Task: estimate the PBEsol + Boltzmann transport with a constant mean free path result for orthorhombic YAlSi (Cmcm) (r2SCAN structure, axes a < c < b) (remark: the same calculation in r2SCAN missed its lab check; the mean Hall coefficient's sign depends on the scattering that is assumed; so anisotropic that a polycrystal's value can lie far from the mean).
Answer: ordinary weak-field Hall coefficient at 295 K (negative if electron-like) (field along a) -1.26 ×10⁻¹⁰ m³/C, ordinary weak-field Hall coefficient at 295 K (negative if electron-like) (field along b) 0.083 ×10⁻¹⁰ m³/C, ordinary weak-field Hall coefficient at 295 K (negative if electron-like) (field along c) 5.75 ×10⁻¹⁰ m³/C and ordinary weak-field Hall coefficient at 295 K (negative if electron-like) (averaged over directions) 1.52 ×10⁻¹⁰ m³/C

Task: estimate the rev-vdW-DF2 result for MoOCp adsorbed on Mo(321) (remark: this method missed its lab check).
Answer: formation energy (against Mo(s), CH4(g), H2O(g) and H2(g)) 1.99 eV

Task: estimate the DFT (LDA) result for perovskite-phase SrTiO₃ ((001) film clamped to the lattice of SrIrO3, space group Ima2, pseudocubic axes a ≤ b) (remark: not checked against measurements; the cell is polar, so this may be a frozen ferroelectric's response; its symmetry isn't settled; omits the quantum motion that keeps real SrTiO3 non-polar).
Answer: ionic polarization from formal charges 15.0 μC/cm²

Q: What does HSE06 on r2SCAN geometries give for a Zn atom (bonded to 4 O at 1.91 to 2.07 Å) in a-InGaZnO₄ cooled at a rate of 270 × 10¹² K/s (defect-free, quenched sample 2) (remark: such values missed their lab check; a learned potential made the glass; the sign means little, as η is near 1)?
A: The quadrupole coupling C_Q of ⁶⁷Zn is -24.1 MHz.

Task: estimate the transition-state theory on rev-vdW-DF2//r2SCAN+rVV10 result for the reaction [C6H5S]* + Hf(NMe2)4 → NMe2* + [C6H5S]Hf(NMe2)3 (Hf(NMe2)4 = tetrakis(dimethylamido)hafnium) at a full inhibitor layer of benzenethiol (bound by PhSH + OH* → C6H5S* + H2O; 4.2 per nm²), less one molecule per cell, on amorphous HfO2 with 6.7 OH per nm² (1.19 nm² cell, gas at 10 Pa) (remark: not checked against measurements; from a constrained structure, not a true saddle; one patch of a glass that a learned potential made; the true top may be higher; with estimated vibrations).
Answer: Arrhenius activation energy of the reaction from the adsorbed state (250 °C) 0.24 eV, log10 of the rate constant of the reaction from the adsorbed state in s⁻¹ (250 °C) 6.9, log10 of the reverse rate constant in s⁻¹ (250 °C) 10.7 and log10 of the reaction probability per collision (250 °C) -6.2

Q: What does LAK on r2SCAN geometries give for an In atom (with a share of the trapped electrons; neighbours O at 2.15, 2.18 and 2.36 Å; H at 1.99 Å; nearest metal Zn at 2.87 Å; 1.85 Å from the defect) at an O vacancy holding one H (charge -1; as H on metal; the missing O was bonded to 3 In and 1 Zn; nearest metals In at 1.8 Å, In at 2.0 Å, Zn at 2.1 Å, In at 3.2 Å and In at 3.4 Å) in a-In-Zn-O (cation ratio In:Zn = 2:1) (remark: such values missed their lab check, which had only other elements; a learned potential made the glass; it may ionize in a larger cell; metals trap two of the electrons, and in HSE06 such forms are almost never as stable as charge +1; includes a lasting rearrangement of the glass; the sign means little, as η is near 1)?
A: The quadrupole coupling C_Q of ¹¹⁵In is -194 MHz and the field-gradient asymmetry η is 0.79.

Task: estimate the r2SCAN-D4//ωB97X-D3(BJ) result for the gas-phase dissociative ionization e⁻ + ZnH(SMe) → ZnH⁺ + SMe + 2 e⁻ (remark: not checked against measurements).
Answer: thermochemical threshold energy at 0 K 11.37 eV

Task: estimate the rev-vdW-DF2 result for orthorhombic Pd₂Al (Pnma) (remark: not checked against measurements; counts from a falsely ferromagnetic state of an element).
Answer: harmonic free energy of formation at 200 °C -0.823 eV/atom, harmonic free energy of formation at 300 °C -0.822 eV/atom and harmonic free energy of formation at 400 °C -0.822 eV/atom

Q: What does DFT-HSE06 give for the point defect Cᵢ in monoclinic ZrO₂ (charge -1, spin 1/2, about C1 symmetry, nucleus: O with 1 C at 1.40 Å and 3 Zr at 2.12 to 2.34 Å, 1.4 Å from the atom with the most spin) (remark: this charge is never the stable one)?
A: The net p spin on the atom (in its PAW sphere) is 0.109 electrons.

Task: estimate the HSE06 on r2SCAN geometries result for a PKA on the O sublattice of SiO₂ (α-quartz structure, bonded to 2 Si, 180-atom cell at 0 K, kicked about 3° off [11-20], 22° from pointing at a bonded neighbour, on a line that passes 0.3 Å from the O atom 4.9 Å ahead, one trajectory after a recoil of 39.1 eV) (remark: not checked against measurements).
Answer: energy stored in the relaxed damage 6.30 eV

Q: What does r2SCAN+rVV10 give for the etch step (*Si)2GeCl2 + Cl(g) → (*Si)GeCl3 + *Si• (Cl• breaking the Ge-Si back bond, from the Ge side; once the site has reacted with 1 Cl2) on Si0.5Ge0.5(100)-(2×1), with one Cl on each dimer atom (at a site where one Ge atom starts bonded to Cl at 2.14, Cl at 2.24, Si at 2.37, Si at 2.46 Å, 1.22 nm² cell) (remark: this method missed its lab check on barriers; includes the strain of a crowded layer; its electronic state is in doubt; one random arrangement of the alloy; semilocal DFT tends to lower or remove radicals' barriers; the etchant has already bound at the start; the path was followed in a higher electronic state; the saddle may be that of another motion; without the halogen atom's spin-orbit coupling)?
A: The transition-state energy (relative to the separated reactants) is -1.19 eV.

Q: What does transition-state theory on HSE06-D3(BJ)//r2SCAN+rVV10 with a CCSD(T) cluster correction give for the etch step (*Ge)SiHF2 + HF(g) → *GeH + SiHF3(g) (HF breaking the last Si-Ge back bond) on Ge(111) with a single hydrogen atom chemisorbed on each first-layer germanium atom (1.25 nm² cell) (remark: r2SCAN+rVV10 missed its lab check on barriers)?
A: The log10 of the rate of crossing the barrier in s⁻¹ (from the gas at 1 Torr, per free site, 25 °C) is -20.9, the log10 of the rate of crossing the barrier in s⁻¹ (from the gas at 1 Torr, per free site, 250 °C) is -10.8, the log10 of the rate of crossing the barrier in s⁻¹ (from the gas at 1 Torr, per free site, 600 °C) is -5.4, the log10 of the rate constant of crossing the barrier in s⁻¹ (from the adsorbed state, 25 °C) is -14.3 and the log10 of the rate constant of crossing the barrier in s⁻¹ (from the adsorbed state, 250 °C) is -3.1.

Task: estimate the r2SCAN+rVV10 result for one Au adatom on free-standing monolayer 1H-MoS₂ with a pore made by emptying the three S columns around one ring (where it lands) (remark: this method missed its lab check).
Answer: distance from the sheet's mid-plane 1.98 Å

Q: What does HISS give for O interstitial in amorphous In-Ga-Zn-O (In:Ga:Zn = 3:1:1) (at a site where it rests at charge 0 as a peroxide ion, with O bonded to Ga at 1.97 Å, In at 2.19 Å, and O bonded to Zn at 2.01 Å, In at 2.20 Å) (remark: a learned potential made the glass; not checked against measurements, and a related check on crystals missed; a single hole may be bound too weakly; one site in one model; a lower form of another sort isn't counted)?
A: The transition level below conduction band (0/-1) is -0.07 eV, the transition level below conduction band (-1/-2) is 1.44 eV, the transition level above valence band (0/-1) is 2.97 eV and the transition level above valence band (-1/-2) is 1.46 eV.

Q: What does r2SCAN-D4/SMD//B3LYP-D4 give for Si-O bond breaking by H2O, with assistance from NH₃, in the water-solvated Si(OH)₂F-OSi(OH)₃ cluster model of SiO₂ (3 further explicit waters, etchant at 1 mol/L, associative path) (remark: this method missed its lab check; the change with temperature is unreliable)?
A: The log10 of the Eyring rate per bond in s⁻¹ (80 °C, 1 mol/L of etchant) is 6.1.

Q: What does optB88-vdW//r2SCAN+rVV10 give for the reaction Si3H8 → SiH(SiH3)2* + H* (opening one of the surface's Si-Si bonds) on H/Si(100)-(2×1) at one H per dimer atom (1.18 nm² cell) (remark: not checked against measurements)?
A: The reaction energy (from the separated reactants to the adsorbed products) is -0.61 eV.

Q: What does DFT-r2SCAN give for zinc blende Ga0.75Sc0.25N with Al on 25% of the cation sites (stress-free, one quasi-random Ga24Sc12Al12N48 cell) (remark: not checked against measurements)?
A: The energy relative to the wurtzite phase is 58.6 meV per formula unit.

Task: estimate the DFT-r2SCAN result for orthorhombic HfSi₂ (Cmcm) (C49 structure, axes c < a < b).
Answer: Bader charge of Si (on the site beside 2 Si and 6 Hf) -0.86 e and Bader charge of Hf (on the site beside 10 Si) 1.41 e

Task: estimate the r2SCAN+rVV10//rev-vdW-DF2 result for the reaction Al(CH3)3* → Al(CH3)2* + CH3* on Al-terminated θ-CuAl2(001) precovered with 1.6 hfac per nm² (1.83 nm² cell, hfac: hexafluoroacetylacetonate) (remark: the same calculation in rev-vdW-DF2 missed its lab check on clean surfaces' barriers; the barrier may be far too high, as the path may not begin at the reactant's lowest pose; the surface itself rearranges; the layer rearranges into a higher form than its reference, and a lower one may exist; the clean surface's cell may differ in width).
Answer: energy of the transition state less that on the clean surface, both relative to the gas 0.10 eV

Q: What does r2SCAN+rVV10//rev-vdW-DF2 give for TiCl₂* + H* → TiCl* + HCl* on the Si-terminated C49-TiSi₂(021) surface (lattice parameters a < c < b) (remark: this method puts whole depositions too far uphill)?
A: The reaction energy (each species adsorbed separately) is 1.47 eV.

Task: estimate the r2SCAN on r2SCAN+rVV10 geometries result for a surface Cu atom (bonded to 9 Cu, and to Br and Ti of the adsorbate; 0.1 Å above the adsorbate-free surface's top heavy atom; one of 2 alike) beside intact adsorbed TiBr4 on clean Cu(111) (coverage 1.14 per nm²).
Answer: Bader charge of Cu (ground state) 0.09 e and Bader charge of Cu (with the core hole, counting its charge) 0.60 e

Task: estimate the DFT-r2SCAN result for diffusion of the Al self-interstitial along the coincidence interface of NiAl(110) with Si-terminated 3C-SiC(111) (matched at 10:14 surface cells, rotated by 10.9°, SiC strained by 1.4% and -0.6%) (remark: this method missed its lab check; an idealized interface; the defect's lowest form includes an antisite, and might come apart).
Answer: segregation energy from the same defect in bulk NiAl (negative if bound) -3.80 eV

Task: estimate the RPBE + defect scattering theory result for cubic Mo₃Al (Pm-3n) (remark: not checked against measurements).
Answer: residual resistivity per at.% of excess Mo (dilute limit, with Mo on Al's site as the compensating defect) 41.2 μΩ cm and residual resistivity per at.% of excess Al (dilute limit, with Al on Mo's site as the compensating defect) 34.0 μΩ cm

Task: estimate the r2SCAN+rVV10 result for P21/c Hf₀.₅Zr₀.₅O₂ co-doped with 3.12% La and 3.12% Y on the cation sublattice, charge-compensated by vacancies on 1.56% of O sites (stress-free, one quasi-random Hf15Zr15LaYO63 cell).
Answer: mean static permittivity (at fixed strain) 18.9, lowest principal static permittivity (at fixed strain) 15.8, middle principal static permittivity (at fixed strain) 19.9 and highest principal static permittivity (at fixed strain) 20.9